According to r²SCAN, InGa2AlSb4 (Pmm2, orthorhombic) (P = 6 GPa) has a unit-cell parameter a of 4.278 angstrom, a unit-cell edge length b of 4.284 angstrom, a cell parameter along the c axis of 12.12 angstrom, a density of 5.744 g cm⁻³, an average nearest-neighbour interatomic distance of 2.605 angstrom and a shortest Ga–neighbor distance in the first coordination shell of 2.583 angstrom.
According to HSE06@PBE, InAlO3 (P63/mmc, hexagonal) (P = 3 GPa) has a computed band gap of 4.11 eV.
At the MACE-MPA-0 (machine-learned potential) level, BaCaSn2O6 (Fm-3m, cubic) (at the lattice parameters of BaCaTi2O6) shows an isotropic shear modulus μ (Hill approximation) of 122.0 GPa, a VRH-averaged elastic modulus E of 315.3 GPa, an elastic stiffness c11 of 466.1 GPa, an elastic stiffness c12 of 145.8 GPa, an elastic stiffness c44 of 101.7 GPa and a νH of 0.292.
According to HSE06@PBE, Pb2AsTaO6 (Amm2, orthorhombic) ([001] axis strained uniaxially by -1%) has a computed band gap of 1.34 eV.
At the GW (G0W0 from LDA) level, ScGaAlN3 (P3m1) shows a computed minimum direct band gap of 3.358 eV.
At the LDA level, SnGeSi4 (P3m1, trigonal) ([1-100] axis strained uniaxially by -1.5%) shows a wavenumber of the lowest-lying optical phonon at the Brillouin zone centre (negative if imaginary) of 61.74 cm^-1.
At the GGA-PBE level, Cd2ZnTe3 (Cm, monoclinic) shows an orientationally averaged effective hole mass (harmonic average) of 0.151 m0, an isotropic shear modulus μ (Hill approximation) of 15.51 GPa, a VRH-averaged elastic modulus E of 40.87 GPa, a νH of 0.318 and a longitudinal sound velocity vl (polycrystalline) of 3.252 km/s.
At the WC level, TiPtSe2Te2 (Pm, monoclinic) (remark: doubtful) shows a DOS within ~0.2 eV of EF of 0.215 states/eV per atom.
At the Stillinger-Weber (force field) level, Zn7S2Se5 (R3m, rhombohedral) ([0001] axis strained uniaxially by +2.25%) shows an E(ε) − E(0) of 3.110 meV per atom and a uniaxial tensile stress (negative in compression) of 2.040 GPa.
According to PBE+U, Be3Mn5Co4O16 (C2) has a magnetic moment per atom of 0.18 μB/atom.
According to GGA-PBE, Fe2Ni (P-3m1, trigonal) has a DOS within ~0.2 eV of EF of 0.961 states/eV per atom, a Fermi velocity averaged over the Fermi surface of 3.023 10⁵ m/s, a spin polarisation in the vicinity of the Fermi level of -61.54 % and a max. atomic spin moment ms of 2.522 μ_B.
At the SevenNet-l3i5 (machine-learned potential) level, Ca3CdF8 (Cmmm, orthorhombic) ([001] axis strained uniaxially by -1%) shows an average volume per atom of 13.9 Å³/atom.
According to GGA-PBEsol, a sheet of Hf4ZrSe10 (+4.8% biaxial strain in its plane) has a VBM depth below vacuum of 5.90 eV.
According to WC, Fe9Ga2Ge (I4/mmm) has a magnetic moment per atom of 1.50 μB/atom.
At the PBE+D3(BJ) level, Sb2SSeTe (R3m) (-0.75% biaxial strain in the (0001) plane) (remark: without LO-TO splitting) shows a top zone-centre optical mode of 234 cm^-1.
According to MACE-MPA-0 (machine-learned potential), SnSi3CGe3 (Cm, monoclinic) has an average volume per atom of 19.7 Å³/atom.
According to HSE, ilmenite-type MnSnO3 (+1.5% (0001) biaxial strain) has a max. atomic spin moment ms of 4.579 μ_B.
According to GGA-PBE, Hf4Al2CN (P-3m1, trigonal) (-0.8% (0001) biaxial strain) has an average volume per atom of 16.1 Å³/atom.
According to GGA-PBEsol, monoclinic Na2CO3 has a computed band gap of 3.95 eV.
According to PET-OMat-S (machine-learned potential), Mg2CeLa (Fm-3m, cubic) (+1% (001) biaxial strain) has an E(ε) − E(0) of 0.451 meV per atom and a mean in-plane stress σ∥ (positive = tensile) of 0.248 GPa.
At the revPBE level, InAlAsSb (R3m) (+4.5% shear strain between [0001] and [11-20]) (remark: doubtful) shows a DOS within ~0.2 eV of EF of 0.027 states/eV per atom.
At the PET-OMat-S (machine-learned potential) level, ScHfMn4 (F-43m, cubic) shows a wavenumber of the lowest-lying optical phonon at the Brillouin zone centre (negative if imaginary) of 131.5 cm^-1.
According to GGA-PBE, Sr3Zr2SnO9 (P4/mmm) (at 4 GPa) has an orientationally averaged effective hole mass (harmonic average) of 1.337 m0.
At the GGA-PBE level, h-BN (P63/mmc, hexagonal) (-1% (0001) biaxial strain) shows a conduction-band effective mass of 0.51 m0.
At the r2SCAN+rVV10 level, Ba2LaNbO6 (C2/m, monoclinic) (-3% (100) biaxial strain) shows a computed minimum direct band gap of 3.706 eV.
According to GGA-PBE, GeSi5N8 (R-3m, rhombohedral) (P = 6 GPa) has a computed band gap of 2.48 eV.
At the SevenNet-0 (machine-learned potential) level, CdHgZnS3 (P3m1, trigonal) (-2.4% (0001) biaxial strain) shows an E(ε) − E(0) of 8.375 meV per atom and a mean in-plane stress σ∥ (positive = tensile) of -2.331 GPa.
At the LDA level, a 2D sheet of Pb2Sn2I7Br (+2% equibiaxial in-plane strain) (remark: doubtful) shows a VBM depth below vacuum of 6.45 eV.
According to PET-OMat-S (machine-learned potential), Co2Ni3Si10 (C2/m, monoclinic) has a wavenumber of the lowest-lying optical phonon at the Brillouin zone centre (negative if imaginary) of 106.8 cm^-1.
Measurements on ZrO2 (cubic fluorite, Fm-3m) at ambient pressure find a band gap of 5.8 eV (indirect). According to HSE06@PBE, fluorite ZrO2 (P = 7.5 GPa) has a computed band gap of 5.41 eV.
According to GGA-PBEsol, Co6ZrSiGe5 (P6mm, hexagonal) (P = 2.5 GPa) has a DOS within ~0.4 eV of EF of 0.687 states/eV per atom.
At the PBE+D3(BJ) level, Li2TeO3 (C2/c) (-2.4% biaxial strain in the (001) plane) shows an orientationally averaged effective hole mass (harmonic average) of 3.443 m0, an E(ε) − E(0) of 4.891 meV per atom and a mean in-plane stress σ∥ (positive = tensile) of -2.294 GPa.